First-principles data

amorphous HfO2 surface with an OH density of 6.7 nm⁻², reaction acetone → acetone* (bound by its C and its O), 1.19 nm² periodic slab model; optB88-vdW//r2SCAN+rVV10 (remark: not checked against measurements; one patch of a glass that a learned potential made); reaction energy from the separated reactants to the adsorbed products: -0.53 eV
Co(0001) (clean surface), reaction CCTBA → C12H9Co2O6* + H* (by C-H scission; CCTBA = dicobalt hexacarbonyl tert-butylacetylene), 1.47 nm² periodic slab model; RPBE//r2SCAN+rVV10 (remark: not checked against measurements); reaction energy from the separated reactants to the adsorbed products: -1.03 eV
Ru(0001) (clean surface), reaction [C7H8N]* + Ru(tmm)(CO)3 → [C7H8N]Ru(tmm)(CO)2* + CO (Ru(tmm)(CO)3 = tricarbonyl(trimethylenemethane)ruthenium) at a full inhibitor layer of p-toluidine (bound by toluidine → C7H8N* + ½ H2; 1.9 per nm²), 1.57 nm² periodic slab model; rev-vdW-DF2//r2SCAN+rVV10 (remark: not checked against measurements); reaction energy from the separated reactants to the adsorbed products: 0.53 eV; overall energy change of reaction from isolated reactants to isolated products: 0.73 eV
Ge(100)-(2×1), with one H on each dimer atom, reaction Ge-H* + PH2(tBu) → Ge-PH(tBu)* + H2 (PH2(tBu) = (tert-butyl)phosphine), 1.28 nm² cell; r2SCAN+rVV10 (remark: not checked against measurements); reaction energy from the separated reactants to the adsorbed products: -0.51 eV; overall energy change of reaction from isolated reactants to isolated products: -0.47 eV; energy of desorption of the volatile product: 0.03 eV
bare TaN(100), cubic phase, distorted, reaction HfCp(OMe)3 → C8H13HfO3* + H* (by C-H scission, with the H going to the surface's N; HfCp(OMe)3 = (cyclopentadienyl)trimethoxohafnium), 1.54 nm² periodic slab model; RPBE//r2SCAN+rVV10 (remark: not checked against measurements; a structure isn't fully relaxed; its electronic state is in doubt; the ideal slab's distortion is peculiar to this cell); adsorbed-product state energy with respect to the isolated reactants (with annealing of the surface): -0.29 eV
methylated amorphous SiO2 (a model of SiOCH), with 2.8 Si-CH3 and 1.4 OH per nm², reaction O-H* + Ni(dmap)2 → O-Ni(dmap)* + Hdmap (Ni(dmap)2 = bis(1-dimethylamino-2-propoxo)nickel) at a full inhibitor layer of (dimethylamino)trimethylsilane (bound by SiMe3(NMe2) + H* → SiC3H9* + C2H7N; 0.7 per nm²), 1.45 nm² cell; HSE06-D3(BJ)//r2SCAN+rVV10 (remark: not checked against measurements; one patch of a glass that a learned potential made; the slab may have a lower form); reaction energy from the separated reactants to the adsorbed products: -0.29 eV; overall energy change of reaction from isolated reactants to isolated products: 0.43 eV
OH-terminated a-WO3 (4.1 OH/nm²) as a model for tungsten native oxide, reaction O-H* + Hf(NMe2)4 → O-Hf(NMe2)3* + HNMe2 (Hf(NMe2)4 = tetrakis(dimethylamido)hafnium) at a full inhibitor layer of butylphosphonic acid (bound by BuPO3H2 + OH* → PC4H10O3* + H2O; 1.4 per nm²), 1.46 nm² periodic slab model; optB88-vdW//r2SCAN+rVV10 (remark: not checked against measurements; may be too low, as electrons probably enter the slab's coarsely sampled conduction band; one patch of a glass that a learned potential made); reaction energy from the separated reactants to the adsorbed products: -2.54 eV; overall energy change of reaction from isolated reactants to isolated products: -1.85 eV
Mo(110) (clean surface), reaction MoF6 → MoF4* + F* + F* at a full inhibitor layer of trimethoxy(propyl)silane (bound by Si(nPr)(OMe)3 → SiC5H13O2* + CH2O* + ½ H2; 2.0 per nm²), 1.54 nm² periodic slab model; rev-vdW-DF2//r2SCAN+rVV10 (remark: not checked against measurements; the inhibitors move aside, over an unknown barrier); reaction energy from the separated reactants to the adsorbed products: -2.76 eV
β-Si3N4(0001) with 6.0 OH/nm² and 6.0 NH/nm², reaction N-H* + Ru(C6H6)(chd) → N-Ru(chd)(C6H6·H)* (Ru(C6H6)(chd) = (benzene)(1,3-cyclohexadiene)ruthenium), 1.50 nm² periodic slab model; ωB97M-V//r2SCAN+rVV10 (remark: not checked against measurements; other bonds change too; the path runs on past a lower product; the slab has a lower form); reaction energy from the separated reactants to the adsorbed products: 2.32 eV
bare (100) face of TiN, reaction C2F3O2* + H2 → CF3COOH + H* at a full inhibitor layer of CF3COOH (bound by CF3COOH → C2O2F3* + ½ H2; 5.6 per nm²), 1.78 nm² periodic slab model; rev-vdW-DF2//r2SCAN+rVV10 (remark: r2SCAN+rVV10 missed its lab check on layers' densities and losses); reaction energy from the separated reactants to the adsorbed products: 1.58 eV; overall energy change of reaction from isolated reactants to isolated products: 2.64 eV; energy of desorption of the volatile product: 1.06 eV
hydroxylated monoclinic ZrO2(-111), with 4.5 bridging OH per nm², carrying the product of O-H* + MoCp2H2 → O-MoH2(C5H5)* + CpH, reaction MoH2(C5H5)* + H2 → MoH3* + CpH, 1.33 nm² cell; ωB97M-V//r2SCAN+rVV10 (remark: not checked against measurements); reaction energy from the separated reactants to the adsorbed products: 0.34 eV; overall energy change of reaction from isolated reactants to isolated products: 1.66 eV; energy of desorption of the volatile product: 1.33 eV
Cu2O(100) with 5.6 bridging OH per nm² (a model of copper's native oxide), carrying the product of O-H* + Mo(NMe2)4 → O-Mo(NMe2)3* + HNMe2, reaction Mo(NMe2)3* + H2 → MoH(NMe2)2* + HNMe2, 1.43 nm² periodic slab model; rev-vdW-DF2//r2SCAN+rVV10 (remark: not checked against measurements); reaction energy from the separated reactants to the adsorbed products: 0.07 eV